Calculated properties

According to EAM (force field), trigonal Ag-Ni compound AgNi (#156) (remark: without LO-TO splitting) has a highest Γ-point phonon frequency of 258 1/cm.
At the GGA-PBE level, hexagonal Au-Cu-Sn compound Au$_{3}$Cu$_{3}$Sn$_{2}$ (#187) (+1% biaxial strain in the (0001) plane) shows a near-Fermi-level density of states (DOS, window half-width ≈ 0.2 eV) of 0.283 states/eV per atom and a mean biaxial stress (tension positive) of 0.666 GPa.
At the GGA-PBEsol level, tetragonal ordered HgS$_{0.75}$Te$_{0.25}$ (#121) (Fmm2 order) shows a total-energy difference E − E(ordered P$\bar{4}$m2) of -1.525 meV atom⁻¹.
According to r2SCAN+rVV10, monoclinic TaPtSe$_{4}$ (tantalum platinum selenide) (#10) (remark: doubtful: it includes the strain energy of another functional's geometry) has an E$_{f}$ of -0.56 eV atom⁻¹.
At the MS2 level, cubic Ag-Hg compound AgHg (#221) shows a near-Fermi-level density of states (DOS, window half-width ≈ 0.2 eV) of 0.258 states/eV per atom and an average band velocity magnitude at E$_{F}$ of 14.32 10⁵ m/s.
At the GGA-PBE level, tetragonal Au$_{2}$PdSn$_{2}$Sb (gold palladium tin antimonide) (#115) (on the lattice of Au2InSn2Sb) (remark: doubtful) shows a near-Fermi-level density of states (DOS, window half-width ≈ 0.2 eV) of 0.458 states/eV per atom.
According to GGA-PBE, cubic ordered In$_{0.75}$Ga$_{0.25}$P (#215) (+2.4% biaxial strain in the (111) plane, other dimensions held) (remark: doubtful: the gap is so narrow that the bands may be inverted) has an electron band mass of 0.03 m0.
According to GGA-PBEsol, orthorhombic HfTaWN$_{3}$ (hafnium tantalum tungsten nitride) (#44) has a near-Fermi-level density of states (DOS, window half-width ≈ 0.2 eV) of 0.372 states/eV per atom.
According to GGA-PBE, perovskite barium tin oxide has a lowest zone-centre optic mode frequency (negative when imaginary) of 119.3 1/cm.
At the PET-MAD-S 1.6 (machine-learned potential) level, trigonal C$_{2}$NbSi (#156) (remark: without LO-TO splitting) shows a highest Γ-point phonon frequency of 829 1/cm.
At the EAM (force field) level, Ti3CuAl2 (P2/m) (+4.5% shear strain between [001] and [010]) shows an E(ε) − E(0) of 2.876 meV atom⁻¹ and a stress in shear of 1.226 GPa.
According to GGA-PBEsol, CdZn2SeTe2 (Cm) (-1.2% biaxial strain in the (010) plane) has a hole effective mass (harmonic mean over directions) of 0.178 m0, an E(ε) − E(0) of 2.312 meV atom⁻¹ and a mean biaxial stress (tension positive) of -1.114 GPa.
According to revPBE, rocksalt magnesia has an E$_{f}$ of -2.53 eV atom⁻¹. In experiments on MgO (Fm-3m), the formation enthalpy is -601.7 kJ/mol (298.15 K, coarse-grained).
At the GGA-PBE level, cubic Mg$_{3}$Cu$_{3}$As$_{4}$ (magnesium copper arsenide) (#215) (+3% biaxial strain in the (001) plane, other dimensions held) shows a calculated energy gap of 0.00 eV.
According to DFT-LDA, YAg4In (F-43m) (-1% biaxial strain in the (001) plane) has an E(ε) − E(0) of 1.839 meV atom⁻¹ and a mean biaxial stress (tension positive) of -1.585 GPa.
According to Tersoff (force field), hexagonal ordered Ge$_{0.75}$Si$_{0.25}$ (#187) (+2% uniaxial strain along [0001], other dimensions held) (remark: without LO-TO splitting) has a highest Γ-point phonon frequency of 476 1/cm.
At the vdW-DF-C09 level, Y3Sc4InN8 (Pm) shows an electron band mass of 0.26 m0.
At the PET-OMat-S (machine-learned potential) level, rhombohedral CrMnTe$_{2}$ (chromium manganese telluride) (#160) shows an E$_{f}$ of 0.03 eV atom⁻¹.
At the PBE+D3(BJ) level, 2H-lead diiodide (-1.5% biaxial strain in the (0001) plane) shows a lattice parameter a of 4.490 Å, a lattice parameter c of 7.076 Å, a density ρ of 6.195 g/cm³, a ⟨d$_{NN}$⟩ of 3.230 Å, a smallest first-neighbour distance of lead of 3.230 Å and a maximum distance from Pb to its first-shell neighbors of 3.230 Å. In the lab, unstrained PbI2 (P-3m1) shows a = 4.54 Å and a density of 6.16 g/cm³ (specific gravity).
At the GFN1-xTB (tight binding) level, W2Mo2Se7Te (Cm) (remark: doubtful: it relaxed to a cell whose proportions differ from the given one's by over 8%) shows an electron band mass of 0.75 m0.
According to GGA-PBEsol, low cristobalite (silicon dioxide) has a lattice parameter a of 5.047 Å, a lattice parameter c of 7.037 Å, a density ρ of 2.226 g/cm³, a ⟨d$_{NN}$⟩ of 1.620 Å and a minimum nearest-neighbour distance for Si of 1.620 Å. When SiO2 (P41212) is measured, a = 4.971, c = 6.918 Å (tetragonal) and the density is 2.26 g/cm³ (cristobalite, X-ray density, phase in fly ash sintered at 1200 C, X-ray diffraction).
At the MACE-MPA-0 (machine-learned potential) level, CaBe2As2 (P-3m1) shows a modulus of rigidity (Hill average) of 40.53 GPa, a VRH Young's modulus of 102.9 GPa, a c$_{11}$ of 150.9 GPa, a c$_{12}$ of 41.16 GPa, a c$_{13}$ of 36.34 GPa and a c$_{33}$ of 138.9 GPa.
According to PBE+D3(BJ), trigonal NbS$_{3}$TeW (#156) (-1.6% biaxial strain in the (0001) plane) has a strain component in the direction normal to (0001) of 0.453 %.
According to GGA-PBE, an atomically thin sheet of chromium ditelluride (+0.8% uniaxial strain along a shortest lattice vector) has a magnetization M of 0.79 μ_B/atom.
According to SCAN, trigonal ordered Sn$_{0.125}$Ge$_{0.25}$Si$_{0.625}$ (#156) (at 6 GPa) has a near-Fermi-level density of states (DOS, window half-width ≈ 0.2 eV) of 0.111 states/eV per atom.
At the vdW-DF-C09 level, monoclinic ordered PdNi$_{3}$Ge$_{0.5}$Si$_{1.5}$ (#6) (remark: doubtful: it includes the strain energy of another functional's geometry) shows an E$_{f}$ of -0.49 eV atom⁻¹.
According to optB88-vdW, orthorhombic AuH$_{4}$Sb (#65) (at 4.5 GPa) (remark: doubtful: the k-mesh, or the interpolation on it, may be too coarse) has a near-Fermi-level density of states (DOS, window half-width ≈ 0.2 eV) of 0.187 states/eV per atom.
According to GGA-PBEsol, trigonal Ni-Cu compound NiCu (#164) (on the lattice of NiPt) has an intraband plasma frequency ω$_{p}$ (E ∥ c) of 4.856 eV, a bulk resistivity × MFP, directional mean of 8.621 10⁻¹⁶ Ω m², a basal-plane ρλ of 7.773 10⁻¹⁶ Ω m² and a ρλ along the c-axis of 11.03 10⁻¹⁶ Ω m².
According to GGA-PBEsol, cubic Cs$_{2}$AgYCl$_{6}$ (cesium silver yttrium chloride) (#225) has a hole effective mass (harmonic mean over directions) of 0.836 m0.
At the GGA-PBE level, an atomically thin sheet of Bi$_{2}$MnS$_{2}$Te$_{2}$ (remark: doubtful) shows an ionization energy of 4.37 eV.
According to PET-OMat-S (machine-learned potential), tetragonal ordered Ba$_{0.5}$Sr$_{0.5}$TiO$_{3}$ (#123) (+1.5% biaxial strain in the (001) plane) has an E(ε) − E(0) of 5.489 meV atom⁻¹ and a mean biaxial stress (tension positive) of 4.483 GPa.
According to GGA-PBEsol, tetragonal As$_{2}$O$_{2}$Sn$_{2}$Zn$_{3}$ (#139) has an E$_{f}$ of -0.51 eV atom⁻¹.